DFT results

formula & space group & functional & L* & redness (a*) & colour coordinate b* & CIE 1976 a,b chroma \\
\hline
HoNi2Si2 & I4/mmm & r2SCAN & 70 & 8 & 4 & 9 \\